First-principles data

- gas-phase reaction Al(CH3CH(CH2)CH3)2Br → Al(CH3CH(CH2)CH3)2 + Br: rev-vdW-DF2//PBE0-D3(BJ) (remark: not checked against measurements) enthalpy change for the reaction at 298 K 428.8 kJ mol⁻¹
- the aqueous cleavage of the Si-Si bond of SiHF-Si on an edge of a ten-atom cage cut from silicon and capped with H, as on a (100) face (a cluster model of silicon) by F⁻, 3 further explicit waters, etchant at 1 mol/L, associative path: LC-ωPBE-D3(BJ)/SMD//B3LYP-D4 (remark: this method missed its lab check; the change with temperature is unreliable; B3LYP-D4 and ωB97M-V disagree, so the saddle may be misplaced) log10 of the per-bond transition state theory rate in s⁻¹ at 80 °C in 1 M etchant -0.4
- transition state 1 in the aqueous-phase Ga–P scission of the GaP model cluster GaCl2(H2O)-PH2 by H3PO4, 3 further explicit waters, etchant at 1 mol/L, a path on which the metal first binds the new group; at this point: Ga-O forms: B3LYP-D4/C-PCM d(Ga–P) for the bond to the leaving group 2.326 Å, imaginary-mode frequency νi (magnitude) 61 cm^-1, gallium–oxygen separation along the forming bond 2.462 Å, angle between the forming bond and the leaving-group bond 80 degrees
- wurtzite Al0.75Sc0.25N with La on 12.5% of the cation sites, stress-free, one quasi-random Al30Sc12La6N48 cell, uniform polarization reversal through the layered hexagonal structure: r²SCAN+rVV10 volume per cation site (TS) 23.96 Å^3, saddle-point c/a ratio 1.260, computed energy band gap (at the transition state) 1.97 eV
- amorphous phase of In-Ga-Zn-O with 10:1:1 cation stoichiometry, O atom (bonded to 4 In; 3.49 Å from the defect) at interstitial H (charge +1; as a hydroxyl; nearest metals Zn at 2.4 Å, In at 2.6 Å, Ga at 2.6 Å, In at 2.7 Å and In at 2.8 Å): DFT-r2SCAN (remark: not checked against measurements; a learned potential made the glass; without the cell's charged background, about 0.2 eV higher per unit of positive charge; with the core hole its sign may differ) ΔEB(O 1s, initial state) with respect to the pristine-film O average 0.64 eV, change in the atom's initial-state O 1s binding energy on introducing the defect 0.16 eV
- Al adatom on a free-standing 1H-MoSe2 monolayer containing a single top-layer Se vacancy: HSE06+rVV10 on r²SCAN+rVV10 geometries (remark: not checked against measurements; assumes that the spin changes freely) through-layer migration barrier for an atom landing on the upper face, relative to its landing site 2.80 eV, out-of-plane diffusion barrier across the sheet from the bottom side, from the landing site 1.66 eV
- clean (0001)-oriented α-Al2O3 surface, C atom (in CH3; bonded to 3 H, and to Al of the surface; one of 2 alike) of reacted AlMe3 (split into CH3Al (on O) and 2 × CH3 (on Al)), at a coverage of 0.73/nm²: r²SCAN ΔSCF on r²SCAN+rVV10 geometries (remark: its lab check passed, but had no case like this; other products may be lower) C 1s XPS peak position on a binding-energy scale zeroed at the adsorbate-free surface's vacuum level and calibrated with one measured line 287.63 eV
- amorphous In-Zn oxide (In:Zn = 1:1), O atom (neighbours Zn at 1.91 Å (which has 4 O), Zn at 1.97 Å (4 O), Zn at 2.07 Å (4 O), In at 2.20 Å (5 O); 2.55 Å from the defect) at interstitial H (charge -1; as H on metal; nearest metals Zn at 1.7 Å, In at 1.8 Å, Zn at 2.5 Å, In at 2.8 Å and Zn at 3.3 Å): DFT-r2SCAN (remark: not checked against measurements; a learned potential made the glass; usually not the lowest form at this charge; without the cell's charged background, about 0.2 eV higher per unit of positive charge; with the core hole its sign may differ) ΔEB(O 1s, initial state) with respect to the pristine-film O average -0.17 eV, change in the atom's initial-state O 1s binding energy on introducing the defect -0.59 eV